DFT results

compound; space group; system; method; remark; result
Ba2PtPd; P2_1/m, No. 11; (100) surface plane, 5.7 Å thick; r2SCAN; -; "mean distance to the nearest neighbour 2.865 Å; distance between the film's outermost nuclei 4.221 Å; shortest distance between two atoms 2.756 Å"
MoReS3Se; Cm, No. 8; 2D slab, 1-layer-thick film; r2SCAN+D3(BJ); -; "mean distance to the nearest neighbour 2.401 Å; height between the outermost atoms 3.388 Å; lattice constant a 3.165 Å; lattice constant b 5.557 Å"
MoPd5; Cmmm, No. 65; (010) surface plane, 17.4 Å thick; r2SCAN; -; "mean distance to the nearest neighbour 2.697 Å; distance between the film's outermost nuclei 15.35 Å; shortest distance between two atoms 2.682 Å"
AgCu2Zn3; P4/mmm; (110) surface, 6.0 Å film; r2SCAN; -; "mean distance to the nearest neighbour 2.542 Å; distance between the film's outermost nuclei 4.280 Å; shortest distance between two atoms 2.442 Å"
MgNi6Ge6; P6/mmm, No. 191; (10-11) surface plane, 3.8 Å thick; r2SCAN; -; "mean distance to the nearest neighbour 2.317 Å; distance between the film's outermost nuclei 4.376 Å; shortest distance between two atoms 2.236 Å"
Y3CBi; P6_3/mmc, No. 194; (10-10) surface plane, 5.8 Å thick; r2SCAN; -; "mean distance to the nearest neighbour 2.603 Å; distance between the film's outermost nuclei 3.690 Å; shortest distance between two atoms 2.391 Å"
ScNi2Zn; P4/mmm, No. 123; (110) surface plane, 11.0 Å thick; r2SCAN; -; "mean distance to the nearest neighbour 2.519 Å; distance between the film's outermost nuclei 9.176 Å; shortest distance between two atoms 2.419 Å"
corundum-type vanadium sesquioxide; R-3c, No. 167; (10-11) surface plane, 7.9 Å thick; r2SCAN; doubtful; "mean distance to the nearest neighbour 1.866 Å; distance between the film's outermost nuclei 7.811 Å; shortest distance between two atoms 1.780 Å"
Bi2Te2Se; P2_1/m, No. 11; (010) surface plane, 8.7 Å thick; HSE06; -; "mean distance to the nearest neighbour 2.806 Å; shortest distance between two atoms 2.651 Å"
AgCuAl4; P3m1, No. 156; (11-20) surface plane, 5.7 Å thick; r2SCAN; doubtful: the cells may differ in a second way, such as a distortion that only some of them made, so their differences needn't come from the stated change; mean distance to the nearest neighbour 2.554 Å
rutile magnesium fluoride; P4_2/mnm, No. 136; (110) surface plane, 16.4 Å thick; HSE06; -; "mean distance to the nearest neighbour 1.963 Å; distance between the film's outermost nuclei 15.73 Å; shortest distance between two atoms 1.894 Å"
Ti2Al3; -; slab cut parallel to the (100) plane, ~8 Å thick ({110} of the parent cubic lattice), outermost Al replaced by Ge; PBEsol; -; "mean distance to the nearest neighbour 2.680 Å; height between the outermost atoms 6.694 Å; distance from a replaced site to the nearest atom of the rest of the film 2.629 Å"
Ta4NbIr5; P4/mmm, No. 123; (110) surface plane, 8.1 Å thick; r2SCAN; -; "mean distance to the nearest neighbour 2.676 Å; distance between the film's outermost nuclei 6.284 Å; shortest distance between two atoms 2.602 Å"
Bi2Sb2Te3; R-3m, No. 166; (11-20) surface plane, 10.9 Å thick; r2SCAN; -; "mean distance to the nearest neighbour 2.907 Å; distance between the film's outermost nuclei 8.781 Å; shortest distance between two atoms 2.755 Å"
CaTiF6 (calcium hexafluorotitanate); -; slab cut parallel to the (001) plane, thickness ≈ 8 Å, Br substituted for the outermost F; PBEsol; -; "mean distance to the nearest neighbour 1.991 Å; height between the outermost atoms 9.273 Å; distance from a replaced site to the nearest atom of the rest of the film 2.383 Å"
Ru4Ni3; -; slab cut parallel to the (100) plane, ~8 Å thick ({221} of the parent cubic lattice), outermost Ru replaced by Fe; PBEsol; -; "mean distance to the nearest neighbour 2.437 Å; height between the outermost atoms 7.510 Å; distance from a replaced site to the nearest atom of the rest of the film 2.365 Å"
PtNi2Cu3; P-6m2, No. 187; (11-20) surface plane, 3.9 Å thick; r2SCAN; -; "mean distance to the nearest neighbour 2.403 Å; distance between the film's outermost nuclei 2.644 Å; shortest distance between two atoms 2.216 Å"
MgPd8; I4/mmm, No. 139; (100) surface plane, 8.2 Å thick; r2SCAN; -; "mean distance to the nearest neighbour 2.698 Å; distance between the film's outermost nuclei 6.821 Å; shortest distance between two atoms 2.681 Å"
InAl4P4As; Imm2, No. 44; (010) surface plane, 7.9 Å thick; HSE06; -; "mean distance to the nearest neighbour 2.373 Å; distance between the film's outermost nuclei 6.613 Å; shortest distance between two atoms 2.329 Å"
RuIr2Co2; P-3m1, No. 164; (10-10) surface plane, 4.6 Å thick; PBEsol; -; "mean distance to the nearest neighbour 2.406 Å; distance between the film's outermost nuclei 3.447 Å; shortest distance between two atoms 2.284 Å"
Sr3PdCu; P2_1/m, No. 11; (100) surface plane, 14.1 Å thick; r2SCAN; -; "mean distance to the nearest neighbour 2.907 Å; distance between the film's outermost nuclei 12.48 Å; shortest distance between two atoms 2.553 Å"
SrTeO4 (strontium tellurate); -; slab cut parallel to the (100) plane, thickness ≈ 8 Å, Se substituted for the outermost O; PBEsol; -; "mean distance to the nearest neighbour 2.084 Å; height between the outermost atoms 9.322 Å; distance from a replaced site to the nearest atom of the rest of the film 2.735 Å"
NaCuZrTe3; Pnma, No. 62; (100) surface plane, 7.4 Å thick; r2SCAN; -; "mean distance to the nearest neighbour 2.789 Å; distance between the film's outermost nuclei 5.256 Å; shortest distance between two atoms 2.628 Å"
WMoS3Se; C2/m, No. 12; 2D slab, 2L; r2SCAN+D3(BJ); -; "mean distance to the nearest neighbour 2.422 Å; height between the outermost atoms 9.588 Å; mean spacing of the layers 6.418 Å"
Al3BN2P2; P3m1, No. 156; (11-20) surface plane, 4.9 Å thick; r2SCAN; -; "mean distance to the nearest neighbour 1.824 Å; distance between the film's outermost nuclei 4.385 Å; shortest distance between two atoms 1.404 Å"
K2S3 (potassium trisulfide); Cmc2_1, No. 36; (100) surface plane, 3.6 Å thick; HSE06; -; "mean distance to the nearest neighbour 2.449 Å; distance between the film's outermost nuclei 3.295 Å; shortest distance between two atoms 2.058 Å"
RuCo2Ag; P3m1; (11-20) surface, 7.9 Å film; r2SCAN; -; "mean distance to the nearest neighbour 2.456 Å; distance between the film's outermost nuclei 7.212 Å; shortest distance between two atoms 2.328 Å"
NaICl2; P6_3/mmc, No. 194; (10-10) surface plane, 7.6 Å thick; HSE06; -; "mean distance to the nearest neighbour 2.608 Å; distance between the film's outermost nuclei 6.370 Å; shortest distance between two atoms 2.557 Å"
NbRu5; Cmmm; (100) surface, 3.8 Å film; r2SCAN; -; "mean distance to the nearest neighbour 2.485 Å; distance between the film's outermost nuclei 2.501 Å; shortest distance between two atoms 2.464 Å"
Y2NiF8; C2/m, No. 12; (110) surface plane, 11.0 Å thick; HSE06; -; "mean distance to the nearest neighbour 2.044 Å; distance between the film's outermost nuclei 10.75 Å; shortest distance between two atoms 1.912 Å"
HgZn3Se4; P3m1; (11-20) surface, 8.1 Å film; HSE06; -; "mean distance to the nearest neighbour 2.438 Å; distance between the film's outermost nuclei 6.999 Å; shortest distance between two atoms 2.380 Å"
BaVSn2F8; P-1; (010) surface, 5.5 Å film; r2SCAN; -; "mean distance to the nearest neighbour 2.096 Å; distance between the film's outermost nuclei 3.753 Å; shortest distance between two atoms 1.988 Å"